DFT results

Task: estimate the TASK on r²SCAN+rVV10 geometries result for a shorted capacitor of wurtzite Al0.67Sc0.33N (0001) between Ru(0001) electrodes (8 cation planes thick, ordered alloy with zigzag chains of the rarer cation, hcp Ru strained to fit the film, abrupt single-domain model, with 1/3 N added for each outermost cation at its top interface, polarized away from the top interface) (remark: not checked against measurements).
Answer: E_⊥ in the film (normal to the film plane, negative if opposing P) -2.2 MV/cm

Task: estimate the HSE06 result for P_Si–Ti_Hf in hafnium silicate (HfSiO4) (I41/amd) (charge state 0, total spin 1/2, approximate point group C2v).
Answer: total spin-up minus spin-down population of the Hf atoms 0.01 electrons, total spin-up minus spin-down population of the O atoms 0.07 electrons, total spin-up minus spin-down population of the P atoms 0.00 electrons, total spin-up minus spin-down population of the Si atoms 0.00 electrons and total spin-up minus spin-down population of the Ti atoms 0.92 electrons

Q: What does DD-PBE0 on HSE06 geometries give for Cu on Si's site in 3C-SiC (F-43m) (3C polytype, charge 0, spin 3/2, about Td symmetry, nucleus: Si with 4 C at 1.88 to 1.89 Å, 6.17 Å from the atom with the most spin, mean of 12 alike)?
A: The local spin population from Voronoi analysis is 0.003 electrons.

Q: What does HSE06 + transition-state theory with a kT/h prefactor give for a dangling bond on a Ga atom back-bonded to two Sb and one O, near the interface between Al2O3 and GaSb(001) terminated by Ga (0.2 Å into the GaSb from interface 1, the upper cation-terminated (001) face of GaSb against Al2O3, total charge 0, reaction: Ga• + H2O → Ga-OH + H) (remark: one path at one site in one model; the released atom ends up bonded, not free; more than one step, with one saddle converged; the reactants have a lower arrangement; not checked against measurements)?
A: The log10(k_f/s⁻¹) with zero-point energy correction at 125 °C is 8.7 and the log10(k_f/s⁻¹) with zero-point energy correction at 400 °C is 10.7.

Task: estimate the r2SCAN result for an O atom (bonded to 1 In and 3 Zn; 3.14 Å from the defect) at interstitial H (charge -1; as H on metal; nearest metals Zn at 1.6 Å, Zn at 1.7 Å, Zn at 3.2 Å, Zn at 3.2 Å and Zn at 3.2 Å) in amorphous In-Zn oxide (In:Zn = 1:2) (remark: not checked against measurements; a learned potential made the glass; usually not the lowest form at this charge; without the cell's charged background, about 0.2 eV higher per unit of positive charge; with the core hole its sign may differ).
Answer: initial-state O 1s binding energy relative to the average for oxygen in the defect-free film -0.09 eV and initial-state O 1s core-level binding energy shift relative to the same atom in the defect-free structure 0.05 eV

Q: What does PBEsol (partly with r²SCAN force constants) + T-matrix and Boltzmann transport give for the Pb_Zn defect in indium gallium zinc oxide (ZnInGaO4) (R3m) (ordered structure, charge state +2, phonon-carrier scattering neglected, defect concentration 1×10²⁰ cm⁻³, directionally averaged) (remark: the same calculation in r2SCAN missed its lab check on dopants that give free carriers; the real, disordered material conducts heat much less well)?
A: The lattice thermal conductivity at 300 K with defect scattering from the mass difference only is 17.1 W/(m K).

Task: estimate the r2SCAN result for C_O–C_O in monoclinic zirconia (P21/c) (defect charge 0, O sites with CN = 4 (host O–Zr 2.15–2.27 Å) and CN = 3 (host O–Zr 2.05–2.16 Å)).
Answer: ⟨q_Bader⟩ over 2 Zr atoms at 2.1 Å from the defect centre 2.43 e, Bader effective charge of an individual O atom at a distance of 2.7 Å from the defect center -1.35 e, Bader effective charge of an individual Zr atom at a distance of 2.8 Å from the defect center 2.62 e, O QTAIM charge (single atom, 2.9 Å from the defect centre, lower-valued of 2 site types there) -1.36 e, net Bader charge of one oxygen atom located 2.9 Å from the center of the defect, for the higher-valued of 2 kinds of site there -1.30 e and Bader effective charge of an individual O atom at a distance of 3.0 Å from the defect center -1.36 e

Q: What does HSE06 on r²SCAN geometries give for an extra Ni atom in amorphous In2O3 (charge -1, Fermi level at mid-gap, mean over cells' lowest sites) (remark: not checked against measurements; a learned potential made the glass; charge or spin leaves the guest in some cells; an electronic state is unsure)?
A: The solution energy referenced to the isolated Ni atom is -2.36 eV.

Task: estimate the r²SCAN ΔSCF on r²SCAN+rVV10 geometries result for an F atom (in F5W; bonded to W, and to Ir of the surface; one of 2 alike) of the adsorbed product of the step WF6 → WF5* + F* on bare Ir(111) (coverage 0.98 per nm²) (remark: its lab check passed, but had no case like this; the product may have lower forms).
Answer: F 1s binding energy (referenced to the Fermi level, calibrated to one measured line) 683.91 eV

Task: estimate the PBEsol on r²SCAN geometries result for Hf on Ir's site in IrAl (Pm-3m) (remark: not checked against measurements; may not be converged with the cell's size).
Answer: heat of solution of hafnium (references: bulk Hf and bulk Ir) 2.73 eV

Task: estimate the r²SCAN+rVV10 result for an isolated Zr atom adsorbed at the B-type ledge of Al(111) (triangular microfacet geometry) (remark: this method missed its lab check on metal adatoms; the adatom is metastable, as it's lower once it enters or rearranges the surface).
Answer: adsorption energy at the step foot, relative to the free atom (negative = bound) -5.184 eV

Q: What does rev-vdW-DF2//r²SCAN+rVV10 give for the etch step *YBr + HBr(g) → *YBr-Br + H (on 1 O) (HBr splitting its H-Br bond; once the site has reacted with 1 HBr) on Y2O3(111) (bixbyite, Ia-3, clean surface) (periodic slab with a lateral area of 1.94 nm²) (remark: not checked against measurements)?
A: The relative energy of the product (separated reactants = 0) is -1.49 eV.